Simulation summary

Crystal & Symmetry & Case & Theory & Remark & Result \\
\hline
ZrO2 & Pca21 & interstitial Au, with the pure elements as reservoirs & r2SCAN with HSE06 band edges & a lower state may be missing; not checked against measurements & formation energy with Fermi level in mid gap 6.74 eV; most stable charge with Fermi level in mid gap 1 e \\
sandwich of non-crystalline HfO2 between TiN(001) slabs (oxygen content raised by 5.2 atoms per nm²) & - & N atom (bonded to 5 Ti at 2.05 to 2.17 Å; 3.5 Å from the defect's centre; in the electrode's outer plane) at Al on Hf's site (3.1 Å into the amorphous HfO2 from the electrode's outer plane) in a stack & LAK ΔSCF on r2SCAN geometries & atoms' shifts narrowly missed their lab check; one small model of the interface; the stack has a lower, rebuilt form; includes a wider rearrangement of the stack & core-level N 1s binding-energy shift (relative to the same atom without the defect) -0.16 eV \\
conversion of surface-bound Si2H6 to surface-bound SiH3SiH2 and one H adatom on Rh(111) with acac preadsorbed at an areal density of 1.9 nm⁻² & - & 1.57 nm² cell, acac: acetylacetonate & harmonic transition-state theory on rev-vdW-DF2 & this method missed its lab check on clean surfaces' barriers; a bond is so stretched that an adsorbate may be little more than its pieces; an adsorbed state may be short-lived; the saddle is mainly another motion than the bond's breaking & log10 of the backward rate constant in s⁻¹ (300 °C, per site at unit coverages) -27.7 \\
amorphous 1:3:6 indium-gallium-zinc oxide & - & O atom (bonded to 1 In, 1 Ga and 2 Zn; 3.58 Å from the defect) at interstitial H (charge -1; as a hydroxyl; nearest metals Zn at 2.3 Å, Zn at 2.4 Å, Ga at 2.4 Å, Zn at 2.7 Å and Zn at 2.9 Å) & DFT (r2SCAN) & not checked against measurements; a learned potential made the glass; metals trap two of the electrons, and in HSE06 such forms are almost never as stable as charge +1; without the cell's charged background, about 0.2 eV higher per unit of positive charge; with the core hole its sign may differ & initial-state O 1s binding-energy shift (relative to its element's mean in the defect-free film) 0.42 eV; initial-state O 1s binding-energy shift (relative to the same atom without the defect) 0.04 eV \\
methylated amorphous SiO2 (a model of SiOCH), with 2.8 Si-CH3 and 1.4 OH per nm² & - & reaction tBuCOOH → O2CtBu* + H* (by O-H scission, opening one of the surface's Si-O bonds; tBuCOOH = pivalic acid), 1.45 nm² cell, gas at 10 Pa & transition-state theory on HSE06-D3(BJ)//r2SCAN+rVV10 & r2SCAN+rVV10 missed its lab check on sticking probabilities; one patch of a glass that a learned potential made; the product can fall back, so it assumes a further step that takes 1 s; the slab may have a lower form; with estimated vibrations & log10 of the net rate per site in s⁻¹, ignoring competing reactions (150 °C) -5.9; log10 of the net rate per site in s⁻¹, ignoring competing reactions (250 °C) -7.3; log10 of the net rate per site in s⁻¹, ignoring competing reactions (350 °C) -8.4; log10 of the net rate per site in s⁻¹, ignoring competing reactions (450 °C) -9.2 \\
strontium-doped ZrO2 in the polar Pca2_1 phase, Sr on 3.12% of cation sites with compensating V_O on 1.56% of O sites & - & (111) film at +1% biaxial strain, one quasi-random Zr31SrO63 cell & DFT (r2SCAN) & not checked against measurements & mean static permittivity (at fixed strain) 27.2; static permittivity normal to the film (at fixed strain) 26.9; mean optical permittivity 4.96; static permittivity along the long axis a (at fixed strain) 22.8; static permittivity along b (at fixed strain) 28.8; static permittivity along the polar axis c (at fixed strain) 30.0 \\
the gas-phase dissociative ionization e⁻ + SiHMe2 → SiMe2 + H⁺ + 2 e⁻ & - & - & CCSD(T)//ωB97X-D3(BJ) & not checked against measurements & thermochemical threshold energy at 0 K 16.39 eV \\
Ru & P63/mmc & cleavage through a sheet of Li on Ru sites in the (0001) plane, 3.95 Li per nm² or 1 per 4 primitive cells of the plane, neutral cell, cut between atomic planes 2.13 Å apart & r2SCAN+rVV10 on r2SCAN geometries & not checked against measurements & relaxed work of separation (both faces together) 5.63 J/m² \\
amorphous InGaZnO4 & - & O atom (bonded to 2 In and 1 Ga at 1.83 to 2.18 Å), defect-free, quenched sample 6 & HSE06 on r2SCAN geometries & such values missed their lab check; a learned potential made the glass & quadrupole coupling C_Q of ¹⁷O 5.69 MHz \\
amorphous 2:1:1 indium-gallium-zinc oxide & - & Zn atom (bonded to 4 O at 1.95 to 2.14 Å), defect-free, quenched sample 6 & DFT (r2SCAN) & such values missed their lab check; a learned potential made the glass & quadrupole coupling C_Q of ⁶⁷Zn -13.2 MHz; field-gradient asymmetry η 0.87 \\
cleavage by H3PO4 in water of the Si–N bond of a corner Si(NH2)-NH unit in the silicon nitride cage cluster Si4(NH)6 with its remaining corners capped by H & - & 3 further explicit waters, etchant at 1 mol/L, direct path with no adduct & LC-ωPBE-D3(BJ)/SMD//B3LYP-D4 & this method missed its lab check; the change with temperature is unreliable; ωB97M-V's Si-N barriers are far below those from measured etch rates & log10 of the Eyring rate per bond in s⁻¹ (80 °C, 1 mol/L of etchant) 10.2; log10 of the Eyring rate per bond in s⁻¹ (160 °C, 1 mol/L of etchant) 9.6 \\
gaseous TiF4(AsH3) & - & name: (arsine)tetrafluorotitanium & ωB97M-V//ωB97X-D3(BJ) & not checked against measurements & vertical ionization energy 11.12 eV; adiabatic ionization energy (the cation is in loosely held pieces) 9.48 eV; vertical electron affinity 0.70 eV; adiabatic electron affinity 1.81 eV; anion vertical detachment energy 2.89 eV \\